[DFT (PBEsol)] FOPu in P4/nmm, #129, point defect P_O, 1 in 8 (remark: doubtful): average DOS within approximately ±0.4 eV of the Fermi level = 1.575 states/eV per atom, spin polarization ratio near the Fermi energy = 100 %